r2SCAN with spin–orbit coupling predicts that SSeW [P-3m1] (remark: The undoped crystal's own electrons and holes change the coefficient by 10 μV/K or more up to 10¹⁸ per cm³ at 600 K and up to 10¹⁹ at 900 K, and the second set's often at heavier doping and lower temperature too. Those values hang on the gap, and on giving electrons and holes the same relaxation time. r2SCAN usually makes a gap too narrow. HSE06 gives these bands a gap of 0.96 eV) has a S (undoped, 600 K) of -168 μV K⁻¹ and a S (undoped, 900 K) of -132 μV K⁻¹.
HSE06 with spin–orbit coupling gives electrons in the conduction band of Ca4MgSe5 [R-3m] a highest power factor normalised by the relaxation time at 300 K of 9.9 ×10¹⁰ W/(m K² s), a highest power factor normalised by the relaxation time at 600 K of 23 ×10¹⁰ W/(m K² s) and a highest power factor normalised by the relaxation time at 900 K of 36 ×10¹⁰ W/(m K² s).
r2SCAN predicts that Ca2LaN4V [Pmn21] has an effective LO phonon energy ħω_LO of 62 meV.
r2SCAN gives Ba3IrO9RuZn [P-3m1] (remark: has imaginary modes) a lowest phonon frequency ω_min (imaginary shown as negative) of -574 cm-1.